Simulation summary

LAK on r2SCAN geometries gives an O atom (bonded to 1 In, 2 Ga and 1 Zn; 3.67 Å from the defect) at an O vacancy (charge +2; the missing O was bonded to 1 Ga and 3 Zn; nearest metals Ga at 2.3 Å, Zn at 2.6 Å, Zn at 3.1 Å, Zn at 3.5 Å and Ga at 3.6 Å) in reduced-density amorphous InGaZnO4 (ρ = 5.53 g cm⁻³) (remark: such values missed their lab check; a learned potential made the glass) a ¹⁷O NMR quadrupolar coupling parameter C_Q of -2.96 MHz.

HSE06 on r2SCAN geometries predicts that an O atom (bonded to 2 In and 2 Zn at 1.93 to 2.28 Å) in amorphous In-Ga-Zn oxide (In:Ga:Zn = 1:3:2) (defect-free, quenched sample 1) (remark: such values missed their lab check; a learned potential made the glass) has a ¹⁷O NMR quadrupolar coupling parameter C_Q of 2.89 MHz.

r2SCAN meta-GGA gives an O atom (bonded to 1 Ga and 3 Zn; 2.93 Å from the defect) at an O vacancy holding one H (charge +1; as H on metal; the missing O was bonded to 2 Ga and 1 Zn; nearest metals Zn at 1.9 Å, Ga at 1.9 Å, Ga at 1.9 Å, Ga at 3.2 Å and Ga at 3.4 Å) in amorphous multicomponent oxide with In, Ga and Zn cations in a mole ratio of 1:1:4 (remark: such values missed their lab check; a learned potential made the glass) a ¹⁷O NMR quadrupolar coupling parameter C_Q of -3.14 MHz and an EFG asymmetry parameter η of 0.26.

LAK on r2SCAN geometries predicts that an O atom (bonded to 4 In; to 3 In without the defect; 2.70 Å from the defect) at interstitial H (charge -1; as H on metal; nearest metals In at 1.8 Å, In at 2.7 Å, In at 2.7 Å, In at 3.1 Å and In at 3.1 Å) in amorphous multicomponent oxide with In, Ga and Zn cations in a mole ratio of 10:1:1 (remark: such values missed their lab check; a learned potential made the glass; usually not the lowest form at this charge) has a ¹⁷O NMR quadrupolar coupling parameter C_Q of -3.06 MHz.

r2SCAN meta-GGA gives an O atom (bonded to 3 In and 1 Zn; 3.75 Å from the defect) at an O vacancy holding two H (charge +2; as one H on metal and a hydroxyl; the missing O was bonded to 1 In and 2 Zn; nearest metals Zn at 1.9 Å, In at 2.2 Å, Zn at 2.4 Å, In at 3.1 Å and Zn at 3.6 Å) in amorphous In-Ga-Zn oxide (In:Ga:Zn = 2:1:3) (remark: such values missed their lab check; a learned potential made the glass) a ¹⁷O NMR quadrupolar coupling parameter C_Q of -2.04 MHz and an EFG asymmetry parameter η of 0.64.

r2SCAN meta-GGA gives an O atom (bonded to 3 In and 1 Zn; 3.65 Å from the defect) at an O vacancy holding two H (charge +2; as one H on metal and a hydroxyl; the missing O was bonded to 2 In, 1 Ga and 1 Zn; nearest metals Ga at 1.8 Å, In at 2.2 Å, Zn at 2.5 Å, In at 2.5 Å and In at 3.6 Å) in amorphous multicomponent oxide with In, Ga and Zn cations in a mole ratio of 2:3:1 (remark: such values missed their lab check; a learned potential made the glass) a ¹⁷O NMR quadrupolar coupling parameter C_Q of -2.22 MHz and an EFG asymmetry parameter η of 0.08.

LAK on r2SCAN geometries predicts that an O atom (bonded to 1 In, 1 Ga and 2 Zn; 3.65 Å from the defect) at an O vacancy holding one H (charge +1; as H on metal; the missing O was bonded to 1 In and 2 Zn; nearest metals Zn at 1.8 Å, Zn at 1.9 Å, In at 2.8 Å, Zn at 2.8 Å and Zn at 3.3 Å) in amorphous multicomponent oxide with In, Ga and Zn cations in a mole ratio of 1:1:2 (remark: such values missed their lab check; a learned potential made the glass) has a ¹⁷O NMR quadrupolar coupling parameter C_Q of -2.92 MHz.

HSE06 on r2SCAN geometries gives an O atom (bonded to 1 Ga and 3 Zn; 2.67 Å from the defect) at an O vacancy (charge +2; the missing O was bonded to 1 Ga and 3 Zn; nearest metals Zn at 2.2 Å, Ga at 2.5 Å, Zn at 2.6 Å, Zn at 2.7 Å and Zn at 3.4 Å) in amorphous multicomponent oxide with In, Ga and Zn cations in a mole ratio of 1:3:6 (remark: such values missed their lab check; a learned potential made the glass) a ¹⁷O NMR quadrupolar coupling parameter C_Q of 3.63 MHz.

HSE06 on r2SCAN geometries gives an O atom (bonded to 1 In and 3 Zn; 3.32 Å from the defect) at an O vacancy holding one H (charge -1; as H on metal; the missing O was bonded to 3 In and 1 Zn; nearest metals In at 1.7 Å, Zn at 2.0 Å, Zn at 2.2 Å, Zn at 2.7 Å and Zn at 3.0 Å) in amorphous indium zinc oxide with an atomic In:Zn ratio of 1:3 (remark: such values missed their lab check; a learned potential made the glass; it may ionize in a larger cell; metals trap two of the electrons, and in HSE06 such forms are almost never as stable as charge +1) a ¹⁷O NMR quadrupolar coupling parameter C_Q of 3.33 MHz.

HSE06 on r2SCAN geometries predicts that an O atom (bonded to 4 In at 2.14 to 2.26 Å) in In2O3 in the amorphous phase (non-defective cell, melt-quench realization 3) (remark: such values missed their lab check; a learned potential made the glass) has a ¹⁷O NMR quadrupolar coupling parameter C_Q of -2.32 MHz.

HSE06 on r2SCAN geometries predicts that an O atom (bonded to 1 Ga and 3 Zn; 3.48 Å from the defect) at interstitial H (charge -1; as H on metal; nearest metals Ga at 1.6 Å, Ga at 2.4 Å, Zn at 2.5 Å, Zn at 3.0 Å and In at 3.5 Å) in amorphous In-Ga-Zn oxide (In:Ga:Zn = 2:2:1) (remark: such values missed their lab check; a learned potential made the glass; usually not the lowest form at this charge; includes a lasting rearrangement of the glass; the sign means little, as η is near 1) has a ¹⁷O NMR quadrupolar coupling parameter C_Q of 3.16 MHz.

LAK on r2SCAN geometries predicts that an O atom (bonded to 2 Ga and 2 Zn; 2.91 Å from the defect) at an O vacancy holding one H (charge +1; as H on metal; the missing O was bonded to 2 In and 2 Zn; nearest metals Zn at 1.8 Å, Zn at 2.0 Å, In at 2.3 Å, In at 2.6 Å and Ga at 3.4 Å) in amorphous multicomponent oxide with In, Ga and Zn cations in a mole ratio of 2:1:1 (remark: such values missed their lab check; a learned potential made the glass) has a ¹⁷O NMR quadrupolar coupling parameter C_Q of 1.65 MHz.